First-principles data

Calculations on the (10$\bar{1}$0) surface of AuCuO$_2$ [P6$_3$/mmc] (5.2-Å-thick slab) with PBEsol yield a magnetic moment of 0.00 Bohr magnetons per atom. With vdW-DF2, we obtain for the (001) surface of cesium plutonyl chloride (Cs$_2$PuO$_2$Cl$_4$) [C2/m] (17.7-Å-thick slab) a magnetic moment of 0.22 Bohr magnetons per atom. Calculations on the (010) surface of Co$_3$Fe$_2$Mn [Cmmm] (12.0-Å-thick slab) with HSE06 yield a magnetic moment of 2.64 Bohr magnetons per atom. With HSE12s, we obtain for NiPtCo$_4$ [P6/mmm] (remark: doubtful: the cells may be in different spin or electronic states, so their differences needn't come from the stated change) a magnetic moment of 1.60 Bohr magnetons per atom. Calculations on a thin (010)-oriented layer of Co$_6$TaTi$_5$ (~12 Å slab cut parallel to {110} of the cubic parent structure, with Ni occupying the outermost Co sites) with PBEsol yield a magnetic moment of 0.03 Bohr magnetons per atom. Calculations on PdMnO$_4$ [C2/m] with mTASK (remark: not the ground state) yield a magnetic moment of 0.50 Bohr magnetons per atom. Calculations on IrRuMnNb [F$\bar{4}$3m] with TM yield a magnetic moment of 1.19 Bohr magnetons per atom. With PBEsol, we obtain for the (110) surface of Sn$_2$VBaF$_8$ [P$\bar{1}$] (10.4-Å-thick slab) (remark: doubtful: the k-mesh, or the interpolation on it, may be too coarse) a magnetic moment of 0.21 Bohr magnetons per atom. Calculations on a thin (100)-oriented layer of AgPd$_8$Fe$_2$ (film thickness ~13 Å, plane indexed on the ordered lattice) with PBEsol yield a magnetic moment of 0.82 Bohr magnetons per atom. With r2SCAN, we obtain for La2FePdO6 [R-3] (remark: not the ground state) a magnetic moment of 0.40 Bohr magnetons per atom. With r2SCAN, we obtain for the (100) surface of Cu$_3$Ni$_8$ [C2/m] (7.5-Å-thick slab) a magnetic moment of 0.50 Bohr magnetons per atom. Calculations on the (0001) surface of Fe$_4$Mn [R$\bar{3}$m] (8.0-Å-thick slab) with r2SCAN yield a magnetic moment of 2.91 Bohr magnetons per atom. With PBEsol+SOC, we obtain for the (10$\bar{1}$0) surface of NiTiSc [P$\bar{6}$2m] (3.6-Å-thick slab) a magnetic moment of 0.26 Bohr magnetons per atom. With PBEsol, we obtain for the (11$\bar{2}$0) surface of WTi$_6$O$_{12}$ [R$\bar{3}$] (9.0-Å-thick slab) a magnetic moment of 0.21 Bohr magnetons per atom. With N12, we obtain for Ni$_6$Pt [R$\bar{3}$] a magnetic moment of 0.54 Bohr magnetons per atom. With rMS-RPBEl, we obtain for the (100) surface of OsK$_2$RbO$_4$ [I$\bar{4}$m2] (15.8-Å-thick slab) a magnetic moment of 0.12 Bohr magnetons per atom.